Crystal, Symmetry, System, observed, Method, Result
cubic In8As7P, "F-43m, no. 216", -, -, r2SCAN+rVV10, energy of formation -0.36 eV/atom
orthorhombic BiCuSe2, "Pnma, no. 62", temperature: 300, -, Boltzmann equation in r2SCAN+rVV10, "mean lattice thermal conductivity at 300 K by the Boltzmann equation in r2SCAN 1.53 W/(m K); lattice thermal conductivity in its worst direction at 300 K by the Boltzmann equation in r2SCAN 0.80 W/(m K); ratio of the best direction's lattice thermal conductivity to the worst's at 300 K by the Boltzmann equation in r2SCAN 2.81; mean width of the phonons, as a share of their frequency, at 300 K by the Boltzmann equation in r2SCAN 4.63 %; share of the lattice thermal conductivity that is tunnelling between modes at 300 K by the Boltzmann equation in r2SCAN 6.34 %"
rhombohedral TaV3O6, "R3, no. 146", -, -, r2SCAN+U, largest atomic moment 2.07 μB; magnetisation 0.22 T; lead of parallel spins over the best other order -107 meV per magnetic atom
orthorhombic SbAs, "Pnma, no. 62", -, -, r²SCAN, energy of formation 0.00 eV/atom
rhombohedral ZnHfF6, "R-3, no. 148", -, -, r²SCAN, static permittivity 6.9
Li2AgAuS2, C2/m, -, -, r2SCANh, net moment 0.00 μB/atom
SrLa3Mn4Sn4, P4/nmm, -, -, r²SCAN, net moment 0.00 μB/atom
trigonal BeGaAsTe, "P3m1, no. 156", -, -, a fit to the RPA's screening (on r2SCAN's bands), inverse range of the screening 1.20 Å⁻¹
hexagonal KGeAs, "P63mc, no. 186", -, -, r2SCAN+rVV10, density 3.86 g/cm³; energy above competing phases 25 meV/atom; cohesive energy 3.09 eV/atom
monoclinic V2O5, "C2/m, no. 12", spin-unpolarized, V2O5 (Pmmn): formation enthalpy -373 kcal/mol (298 K), r2SCAN+rVV10, energy of formation -2.49 eV/atom
tetragonal BeTe, "P42/mnm, no. 136", -, "BeTe (zinc blende, F-43m): band gap 2.8 eV (300 K, indirect, optical reflection)", HSE06, calculated band gap 2.68 eV
rhombohedral Mg3CdS4, "R-3m, no. 166", temperature: 300, -, Boltzmann equation in r2SCAN+rVV10, "mean lattice thermal conductivity at 300 K by the Boltzmann equation in r2SCAN 3.88 W/(m K); lattice thermal conductivity in r2SCAN with dispersion forces at 300 K in the worst direction 2.93 W/(m K); ratio of the lattice thermal conductivity in r2SCAN with dispersion forces at 300 K in the best direction to that in the worst 1.5; mean width of the phonons, as a share of their frequency, in r2SCAN with dispersion forces at 300 K 2.6 %; share of the lattice thermal conductivity that is tunnelling between modes at 300 K by the Boltzmann equation in r2SCAN 12.71 %"
monoclinic Zn2HfMo4N8, "P2/m, no. 10", -, -, r²SCAN, density 8.54 g/cm³; energy above competing phases -22 meV/atom; cohesive energy 5.41 eV/atom
hexagonal MoAl2, "P6222, no. 180", (11-21) face, -, r²SCAN, surface energy 1.60 J/m2
hexagonal GeSi, "P-6m2, no. 187", carriers: holes, -, "a model fitted to full electron-phonon transport (PBEsol, on bands fitted to HSE06's, with spin-orbit coupling)", "best power factor with holes, as a mean over directions, by a model fitted to full matrix elements 41 μW/(cm K²)"
tetragonal BaCaSi4, "I-4m2, no. 119", -, -, r²SCAN, bulk modulus 57 GPa